DFT results

With EV93, we obtain for Cd replacing Li (CdLi) in LiThNSe in R-3m (substitution level 1/8) (remark: doubtful) a total spin magnetic moment of the cell of 0.998 μB.

Calculations on the (010) surface of Sn5Se4 in P21/c (11.4 Å film) with HSE (remark: doubtful: it includes the strain energy of another functional's geometry) yield an E_surf of 0.3 J m⁻².

Calculations on a neutral Mo-on-Ir antisite in WMoRu4Ir2 in Amm2 (32-atom cell) with PBEsol+DMFT yield a highest long-lived on-site d-electron moment in the paramagnetic (PM) phase of 0.173 μB and an instantaneous d-shell moment (maximum over sites) of 1.771 μB.

With MACE-MPA-0 (machine-learned potential), we obtain for Y₅NiSe₄ in I4/m a C44 of 28.64 GPa, a ν_VRH of 0.254, a polycrystalline longitudinal sound velocity of 4.518 km s⁻¹, a speed of sound (shear waves, polycrystal) of 2.594 km s⁻¹ and an elastic-constant Debye temperature T_D of 296.4 K.